At the HSE06 level, PdSc (Cmcm) shows an electronic density of states near the Fermi level (within about 0.2 eV) of 0.547 states/eV per atom and a mean Fermi velocity ⟨vF⟩ of 5.112 10⁵ m/s.

According to HSE06, tin at the cadmium position (SnCd) in CdBa2 (I4/mmm) (1 out of 9) has an electronic density of states near the Fermi level (within about 0.4 eV) of 0.843 states/eV per atom.

According to PBEsol, NiPd3Ca2As4 (P-4m2) has an electronic density of states near the Fermi level (within about 0.4 eV) of 0.513 states/eV per atom.

According to PET-OMat-S (machine-learned potential), a neutral indium-site vacancy (VIn) in InSc2YN (P4/mmm) (relative to the pure elements, supercell of 30 atoms) has a ΔEf of 3.14 eV.

At the HSE06 level, a (110) thin film of IrMoTaTi (approximately 9 Å thick) shows a calculated E_gap of 0.00 eV.

At the PBEsol level, the (010) Fe5Si surface (Cmmm) (5.9 Å slab) shows a total magnetic moment per atom of 1.45 Bohr magnetons per atom.

According to r²SCAN+rVV10, AlY3N (Pm-3m) has an electronic density of states near the Fermi level (within about 0.4 eV) of 0.378 states/eV per atom.

According to r²SCAN+SOC, copper at the gold position (CuAu) in Zn3AuBa2 (Fmmm) (1 out of 4) has an electronic density of states near the Fermi level (within about 0.4 eV) of 0.701 states/eV per atom.

According to r²SCAN+rVV10, neutral rhodium on the copper site (RhCu) in Ga2CuRh2MnTi2 (P-4m2) (relative to the pure elements, supercell of 32 atoms) has a ΔEf of -1.29 eV.

At the r2SCAN level, neutral zinc on the yttrium site (ZnY) in Ga2ZnY (P4/mmm) (32-atom simulation cell) shows an average nearest-neighbor outward relaxation at the defect site of -0.096 angstrom and a max. displacement of host atoms of 0.129 angstrom.

At the HSE06 level, Ga2In4SbP5 (C2) shows a hole effective mass mh* harmonically averaged over directions of 0.175 mₑ.

At the HISS level, the (100) TaFr2OCl5 surface (I4mm) (7.1 Å slab) shows an ionization potential of 8.16 eV.

According to PBEsol, the (001) surface of InHBr (C2/m) (4.5 Å film) has a distance between the top and bottom atomic planes of the slab of 2.659 angstrom and a shortest nearest-neighbor distance of 0.762 angstrom.

At the r2SCAN level, InAgTe4 (P-1) shows an a of 4.304 angstrom, a unit-cell parameter b of 6.833 angstrom, a length of lattice vector c of 7.341 angstrom, a volumetric mass density of 6.625 g/cm^3, a mean NN distance of 2.787 angstrom and an average bond length from Ag to its 6 closest atoms of 2.992 angstrom.

At the PBEsol level, the (100) MnBaN3 surface (Cmcm) (8.3 Å slab) shows a mean NN distance of 1.740 angstrom, a distance between the top and bottom atomic planes of the slab of 6.804 angstrom and a shortest nearest-neighbor distance of 1.226 angstrom.

According to PBEsol, the (100) surface of β-BiFeO3 (Pnma) (11.1 Å film) (remark: not the ground state) has a total magnetic moment per atom of 0.72 Bohr magnetons per atom.

At the r2SCAN level, the (110) surface of La2Ti2O7 (lanthanum dititanate) (C2/m) (5.8 Å slab) shows a mean NN distance of 1.904 angstrom, a distance between the top and bottom atomic planes of the slab of 4.562 angstrom and a shortest nearest-neighbor distance of 1.791 angstrom.

At the r2SCAN level, Cu3Al2Mo (C2) (remark: doubtful: it includes the strain energy of another functional's geometry) shows a MoAl5–MoCu5 mixing energy (R32 endmembers as reference) of -23.28 meV per atom.

According to PBEsol, the (100) Sn2Au2CuAg surface (Immm) (4.0 Å slab) (remark: doubtful) has a work function φ of 4.13 eV.

At the PBEsol level, the (110) InCuRhNb surface (F-43m) (4.4 Å slab) shows a calculated E_gap of 0.00 eV.

According to PBEsol, the (100) NiPdCo surface (C2/m) (21.3 Å slab) has a total magnetic moment per atom of 0.96 Bohr magnetons per atom.

According to HSE06, a (110) thin film of AgW6 (approximately 8 Å thick, {521} in cubic notation, with tantalum replacing the outermost tungsten) (remark: doubtful: this k-mesh is coarse for a metal) has a work function φ of 3.62 eV.

At the PBEsol level, CaTaNbRu3 (I4/mmm) shows a K0 of 152 GPa.

At the HSE06 level, the (11-20) TcCs2F6 surface (P-3m1) (6.2 Å slab) (remark: doubtful: the average over energy may be far from the value at the Fermi level itself, and can even change the other way) shows an electronic density of states near the Fermi level (within about 0.2 eV) of 0.603 states/eV per atom.